{"compound": "amorphous InGaZnO4 of low density (4.75 g/cm³)", "system": "O atom (bonded to 1 In, 1 Ga and 1 Zn; 3.39 Å from the defect) at an O vacancy holding one H (charge +1; as H on metal; the missing O was bonded to 2 Ga and 1 Zn; nearest metals Zn at 2.0 Å, Ga at 2.5 Å, Ga at 3.3 Å, In at 3.6 Å and In at 3.7 Å)", "method": "LAK on r²SCAN geometries", "remark": "such values missed their lab check; a learned potential made the glass; includes a lasting rearrangement of the glass", "C_Q(¹⁷O) [MHz]": 5.21}